* AgPbSbSe3 (P3m1), temperature: 600: PET-MAD, anharmonic (SCPH), on a structure that the potential relaxed and DFT didn't degree of anharmonicity σ at 600 K from SCPH with a machine-learning interatomic potential, neglecting zero-point vibrations 0.58